DFT results

titanium (Ti) in P6_3/mmc, As_Ti at the (0001) I2 stacking fault by r2SCAN (remark: this method missed its lab check; the reference site may not be converged; this method probably overstates the magnetism) => change in fault energy per 1% of sites, estimated for a dilute random solid solution -31.0 mJ/m²